- Sc5In3N8 (R-3m): PET-MAD-S 1.6 (machine-learned potential) C44 102.5 GPa, νH 0.233, polycrystalline longitudinal sound velocity 7.738 km s⁻¹, polycrystalline transverse sound velocity 4.564 km s⁻¹, θD^el 662.3 K
- ZrAuAl (P6₃/mmc, hexagonal), +1.5% [11-20] uniaxial strain: r2SCAN cell parameter a 4.444 Å, unit-cell edge length c 6.435 Å, crystal density 9.439 g/cm3, mean NN distance 2.712 Å, shortest bond length from Au to its first coordination sphere 2.562 Å, maximum distance from Au to its first-shell neighbors 2.582 Å
- GaAl4Sb5 (Imm2): DD-r²SCANH computed band-gap energy 1.65 eV [experiment: Al0.8Ga0.2Sb (alloy, F-43m): band gap 1.49 eV (300 K, cast ingot, p-type 8.6e17 to 2.8e18 cm-3, optical)]
- AuRhIn₂ (P4/mmm, tetragonal): vdW-DF3-opt1 ΔEf -0.21 eV/atom
- Zr3TiPd2 (Amm2): PBEsol incompressibility 138 GPa
- ordered Ba₀.₈Sr₀.₂O (I4/m, tetragonal): AK13 reciprocal of the direction-averaged inverse hole effective mass 1.116 m_0
- Sr₃ZnMg₃Si₂ (P-62m, hexagonal): r2SCAN 300 K lattice-scattering resistivity in the basal plane 84.97 μΩ cm, phonon-induced electrical resistivity in the c direction at 300 K 56.17 μΩ cm, λe-ph 0.437, 300 K electron mean free path 4.921 nm
- FeCd₂Ag (P4/mmm, tetragonal), +3% (001) biaxial strain: PBEsol+DMFT computed band-gap energy 0.00 eV
- V₅Pt (C2/m, monoclinic): r2SCAN ΔEf -0.33 eV/atom
- CoNi₂Pt₃Cu₆ (C2/m, monoclinic): HSE06 (remark: doubtful: the run may have ended in a false, metastable or unconverged electronic or spin state) ΔH_mix relative to CoPtCu₂ (R-3m) and NiPtCu₂ (R-3m) -11.82 meV atom⁻¹
- SrMgCu₂Ag₂ (P-3m1, trigonal), at the lattice parameters of SrMgCu₂Zn₂: PBEsol (remark: without LO-TO splitting) maximum zone-center phonon frequency (no LO-TO splitting) 242 1/cm
- SbSeO (I4/mmm): LDA lowest q = 0 optical phonon frequency ν_opt (minus sign if imaginary) 21.56 1/cm